DFT results

GaS, atomically thin sheet, with the lattice vectors of GaSe
functional: PW91
remark: doubtful
orientationally averaged effective hole mass (harmonic average): 1.868 m₀

CaZrO3 in P4mm
functional: GGA-PBE
remark: doubtful
orientationally averaged effective hole mass (harmonic average): 1.690 m₀

ZrTiO4 in #65
functional: GGA-PBE
orientationally averaged effective hole mass (harmonic average): 2.113 m₀

HfTiO4 in #115, with the lattice vectors of HfSnO4
functional: revPBE
orientationally averaged effective hole mass (harmonic average): 1.591 m₀

14H-SiC, -3% (10-10) biaxial strain
functional: GFN1-xTB (tight binding)
orientationally averaged effective hole mass (harmonic average): 1.043 m₀
strain energy: 29.99 meV per atom
average of the two in-plane principal stresses (tension taken as positive): -14.63 GPa
experimental value: unstrained SiC (α, P63mc): hole mass = 1 m_e (weighted average)

Ga5Al3N8 in #156, [1-100] axis strained uniaxially by +1%
functional: GGA-PBEsol
orientationally averaged effective hole mass (harmonic average): 0.676 m₀
strain energy: 0.990 meV per atom
uniaxial tensile stress (negative in compression): 2.998 GPa

LaScO3 in #12, at 6 gigapascals
functional: LDA
remark: doubtful
orientationally averaged effective hole mass (harmonic average): 2.485 m₀

NaAlTe2 in #140
functional: LDA
remark: doubtful
orientationally averaged effective hole mass (harmonic average): 0.651 m₀

HfZrGe2O8 in #21
functional: r²SCAN
remark: doubtful
orientationally averaged effective hole mass (harmonic average): 4.146 m₀

Pb2HfTiO6 in P4mm
functional: PBEsol+U
orientationally averaged effective hole mass (harmonic average): 0.547 m₀

LaAlO3 in I4/mcm
functional: GGA-PBE
orientationally averaged effective hole mass (harmonic average): 1.401 m₀

WMoS4 in P-6m2, -2% uniaxial strain along [11-20]
functional: GFN1-xTB (tight binding)
remark: doubtful: it relaxed to a cell whose proportions differ from the given one's by over 8%
orientationally averaged effective hole mass (harmonic average): 0.765 m₀
strain energy: 3.845 meV per atom
uniaxial tensile stress (negative in compression): -3.639 GPa